adsorbed CHNHC on Ir(111)
functional: rev-vdW-DF2
remark: this method missed its lab check
formation energy taking CH$_4$(g), NH$_3$(g) and H$_2$(g) as reference states: 2.66 eV

*W(OH)F$_4$ → *WOF$_4$ + *H over W(110)
functional: harmonic transition-state theory on rev-vdW-DF2
remark: this method missed its lab check on barriers
log10(k$_f$/s⁻¹) at 200 °C: 7.2
log10(k$_f$/s⁻¹) at 300 °C: 8.1
log10(k$_f$/s⁻¹) at 400 °C: 8.8
log10(k$_{rev}$/s⁻¹) at 300 °C, per site at unit coverages: 0.7

antipolar Pbca phase of HfO$_2$ with Ba substituted on 3.12% of the cation sites and 1.56% of the O sites vacant for charge compensation, in-plane lattice fixed to the polar phase's (001) plane at +2% biaxial strain, most stable orientation of this phase, one Hf$_{31}$BaO$_{63}$ special quasirandom structure
functional: r2SCAN+rVV10
effective coordination number (ECN) of Ba: 7.4
mean bond length at Ba sites: 2.640 angstrom
effective coordination number (ECN) of Hf: 6.7
mean bond length at Hf sites: 2.140 angstrom
effective coordination number (ECN) of O: 3.3
mean bond length at O sites: 2.139 angstrom

Cu self-diffusion along the coincidence interface of Cu(111) with Al-terminated α-Al2O3(0001), 13:4 heterointerface supercell, azimuthal angle 13.9°, misfit strain of -4.2% and -4.2% accommodated in Al$_2$O$_3$
functional: RPBE
remark: the same calculation in r2SCAN missed its lab check; an idealized interface; metastable, as the host can rebuild around the defect; the cell's two interfaces act on each other across the thin layer
E^f$_{SIA}$ (Cu): 0.55 eV

monoclinic HfO2 [P21/c], N on O's site, on the O site with 3 Hf neighbours at a mean 2.08 Å, net spin 0 μB at charge +5 and 1 μB at charge +4
functional: HISS
remark: it has rearranged away from the named sites; an unsure charge correction; such values missed their lab check
structural relaxation energy of the q = +5 state from the atomic positions of the q = +4 state: 1.53 eV
Huang–Rhys factor S for relaxation in charge state +5 from the geometry of charge state +4: 38
ħΩ (charge +5, +5/+4 configuration coordinate): 36 meV
structural relaxation energy of the q = +4 state from the atomic positions of the q = +5 state: 1.59 eV
Huang–Rhys factor S for relaxation in charge state +4 from the geometry of charge state +5: 38
ħΩ (charge +4, +5/+4 configuration coordinate): 38 meV

gaseous Si(O)H⁺, singlet, rearranged, cation of: hydridooxosilicon
functional: ωB97X-D3(BJ)
Si–O separation: 1.540 angstrom
Si–H separation: 2.504 angstrom
angle H-Si-O: 0 deg

Al$_3$Sc(111) slab with one Ir atom substituted at the Al site 4.9 Å below its Al/Sc-terminated surface
functional: rev-vdW-DF2
remark: this method missed its lab check on pure metals
formation energy of substitutional Ir on the Al site (referenced to the elemental solids): -0.91 eV

Ti(CH3CH(CH2)CH3)I3 adsorbed on Al-terminated γ-TiAl(110)
functional: rev-vdW-DF2
largest C-C bond length inside the adsorbate: 1.55 angstrom
maximum Ti-I bond length within the adsorbate: 2.92 angstrom

gas-phase reaction Al(CH2CHCH2)(N(CH3)2)2 → AlH(CH2CHCH2)(N(CH3)2) + CH3NCH2
functional: transition-state theory on r2SCAN-D4//PBE0-D3(BJ) with Lindemann falloff
remark: the same calculation in ωB97M-V missed its lab check on main-group rates; the saddle lies below the separated products
log10 k(T, p) in s⁻¹ for T = 300 °C, p = 100 Pa, bath gas N$_2$: -1.2

bare β-Si3N4(0001), surface N atom (bonded to 3 Si; 1.7 Å below the surface's top heavy atom; N-Si 1.70 to 1.75 Å; one of 9 alike)
functional: HSE06 ΔSCF on r2SCAN+rVV10 geometries
remark: its lab check passed, but had no case like this; the surface is metastable, as it has a lower form
vacuum-referenced N 1s core-level binding energy calibrated against one experimental peak: 403.02 eV

In-Ga-Zn oxide (amorphous, 5:1:6 metal atomic ratio), O atom (bonded to 3 In and 1 Ga; 3.86 Å from the defect) at an O vacancy (charge +2; the missing O was bonded to 2 In and 2 Zn; nearest metals In at 2.5 Å, Zn at 2.6 Å, Zn at 2.6 Å, Zn at 2.6 Å and In at 2.7 Å)
functional: DFT (r2SCAN)
remark: not checked against measurements; a learned potential made the glass; without the cell's charged background, about 0.2 eV higher per unit of positive charge; with the core hole its sign may differ
initial-state O 1s core-level binding energy shift relative to the O average in the defect-free film: 0.14 eV
ΔE$_B$(O 1s, initial state) with respect to the same site in the defect-free cell: 0.06 eV

copper [Fm$\bar{3}$m], phosphorus in an interstitial position, another low-energy configuration, P with 7 neighboring Cu, 1.56 Å from the closest Cu site of the perfect crystal
functional: RPBE on rescaled r2SCAN geometries
remark: not checked against measurements
relative energy (above r2SCAN's most stable site, which has P next to 6 Cu, host Cu displaced off the lattice sites; without zero-point energy): 0.02 eV

(0001)-oriented AlN whose top aluminum layer is 75% NH$_2$-capped and 25% NH$_3$-capped, etch step *Al + *NH2 + HCl(g) → *Al-Cl + NH3(g) (HCl turning NH2 into NH3), periodic slab with a lateral area of 1.00 nm²
functional: rev-vdW-DF2//r2SCAN+rVV10
remark: not checked against measurements; other bonds change too; the polar slab has an unscreened field
ΣE(isolated products) − ΣE(isolated reactants): 0.95 eV

gas-phase ion-pair formation e⁻ + HNsBu2 → CH3CH2CHNHCH(CH3)CH2CH3⁺ + CH3⁻ + e⁻, parent molecule: di-sec-butylamine
functional: B2GP-PLYP-D3(BJ)//ωB97X-D3(BJ)
remark: not checked against measurements
thermochemical threshold at 0 K: 8.26 eV

isolated system of one neutral hydrogen atom and one neutral iron atom, ΔE = E$_{pair}$ − ΣE_atom, lowest electronic state identified
functional: scalar-relativistic PBE0
remark: not checked against measurements
interatomic potential at 0.25 Å: 394.0 eV
interatomic potential at 0.3 Å: 259.0 eV
interatomic potential at 0.35 Å: 174.6 eV
interatomic potential at 0.4 Å: 120.6 eV
interatomic potential at 0.45 Å: 85.15 eV
interatomic potential at 0.5 Å: 61.39 eV

amorphous Al2O3 with 7.2 OH per nm², reaction O-H* + MoO2Cl2 → O-MoO2Cl* + HCl at a full inhibitor layer of 1,2-ethanedithiol (bound by ethanedithiol + OH* → C2H5S2* + H2O; 2.7 per nm²), less one molecule per cell,, 1.11 nm² cell
functional: HSE06-D3(BJ)//r2SCAN+rVV10
remark: not checked against measurements; one patch of a glass that a learned potential made; the slab has a lower form
ΔE‡ relative to the separated reactants: -0.50 eV
activation energy from the adsorbed state: 1.12 eV
adsorbed-product state energy with respect to the isolated reactants: -1.18 eV
ΔE$_r$ for non-interacting reactants going to non-interacting products: -0.56 eV

rutile TiO2 with 1 Al for Ti and 1 Sb for Ti in 8 formula units, lowest arrangement found, stress-free, space group Cm
functional: DFT-PBEsol
remark: not checked against measurements
lowest non-acoustic phonon frequency at the gamma point (24-atom cell, LO-TO splitting omitted): 33 cm⁻¹
Gamma-point frequency of the top optical branch (24-atom cell, nonanalytic term omitted): 801 cm⁻¹

Cl-covered GaN(0001) (3 Cl per 4 topmost Ga), surface N atom (bonded to 4 Ga; 2.8 Å below the surface's top heavy atom; one of 12 alike)
functional: r2SCAN+rVV10
remark: the slab has an unscreened polarization field
shortest N–Ga bond length: 1.94 angstrom
longest N-Ga bond distance: 1.95 angstrom

In-Ga-Zn oxide (amorphous, 2:1:1 metal atomic ratio), O atom (bonded to 2 In and 1 Ga; 2.86 Å from the defect) at an O vacancy (charge 0; the missing O was bonded to 2 In, 1 Ga and 1 Zn; nearest metals Ga at 1.7 Å, In at 2.0 Å, In at 2.2 Å, Zn at 2.2 Å and Zn at 3.1 Å)
functional: DFT (r2SCAN)
remark: such values missed their lab check; a learned potential made the glass; it may ionize in a larger cell
¹⁷O quadrupolar coupling constant C_Q: 3.30 MHz
electric-field-gradient (EFG) asymmetry η: 0.35

one Cl atom replacing one O atom in amorphous In-Zn oxide (In:Zn atomic ratio 1:1), oxygen site, original nearest neighbors: Zn 1.93 Å, In 2.11 Å, In 2.13 Å, In 2.62 Å
functional: HSE06 (relaxed in HSE06)
remark: a learned potential made the glass; not checked against measurements; one site in one model; includes a lasting rearrangement of the glass; in a larger cell the conduction band may take its electrons
(+1/-1) transition level below the conduction band: -1.08 eV

free-standing fluorite (Fm-3m) CeO$_2$(110) slab with 8 cation layers, each face with 2 O exchanged for NH per 42 Å²
functional: HSE06 on r2SCAN+rVV10 geometries
remark: not checked against measurements
surface energy γ (mean of both faces, relative to the crystal and free NH3 and H2O at 0 K): 2.14 J m⁻²
energy relative to the bulk cubic (fluorite, Fm-3m) phase and free NH3 and H2O at 0 K: 695.2 meV per cation
ΔE per O → NH substitution vs. the bare slab (NH$_3$ in, H$_2$O out, negative if favorable): 1.262 eV

the gas-phase dissociative ionization e⁻ + SiMe(NMe2)3 → SiMe(NMe2)2⁺ + NMe2 + 2 e⁻
functional: ωB97M-V//ωB97X-D3(BJ)
remark: not checked against measurements
thermochemical threshold at 0 K: 9.28 eV

the aqueous cleavage of the Sn-O bond of Sn(OH)3-OSn(OH)3 (a cluster model of SnO2) by HF with H3O⁺, 3 further explicit waters, etchant at 1 mol/L, its parts already together, a path on which the metal first binds the new group
functional: ωB97M-V/SMD//B3LYP-D4
remark: this method missed its lab check; the metal has fewer neighbors than in many solids, so may react far more easily than its film; the metal may hold too few waters; ωB97M-V's barriers on metals are below measured ones; forms with a further bridge, which can be much lower, were left out
gas-phase electronic contribution to the activation free energy at 25 °C: 30.6 kJ/mol
implicit-solvent correction to the activation free energy at 25 °C: 25.3 kJ/mol
ZPE correction to the activation free energy at 25 °C: -7.4 kJ/mol
thermal enthalpy part of the Gibbs energy barrier at 25 °C: 0.5 kJ/mol
ΔG‡ − ΔH‡ at 25 °C (entropic term, −TΔS‡): -2.3 kJ/mol

Ge-doped rocksalt AlN with Ge on 6.25% of cation sites and charge-compensating cation vacancies on 2.08%, zero stress, one Al$_{44}$Ge$_3$N$_{48}$ special quasirandom structure (SQS)
functional: DFT (r2SCAN)
remark: the same calculation in r2SCAN+rVV10 missed its lab check
ΔE relative to wurtzite: 354.3 meV per formula unit